Calculated properties

1. am-InGaZnO4, O atom (bonded to 2 In, 1 Ga and 1 Zn; 3.57 Å from the defect) at an O vacancy (charge 0; the missing O was bonded to 1 In, 1 Ga and 1 Zn; nearest metals Zn at 1.7 Å, Ga at 1.7 Å, In at 2.5 Å, Ga at 2.6 Å and In at 2.9 Å): r2SCAN meta-GGA (remark: not checked against measurements; a learned potential made the glass; includes a lasting rearrangement of the glass; with the core hole its sign may differ) initial-state O 1s binding-energy shift (relative to its element's mean in the defect-free film) -0.18 eV, initial-state O 1s binding-energy shift (relative to the same atom without the defect) -0.23 eV
2. CH3-functionalized a-SiO2 with 4.1 Si-CH3 sites per nm², C atom (in a molecule with no bond to the surface; bonded to H and 2 C; one of 4 alike) of intact adsorbed benzotriazole, adsorbed at an areal density of 0.69/nm²: PBEsol ΔSCF on r2SCAN+rVV10 geometries (remark: its lab check passed, but had no case like this; one small patch, and a learned potential made the glass) core-level C 1s binding energy (from the vacuum level of the adsorbate-free surface, calibrated to one measured line) 289.32 eV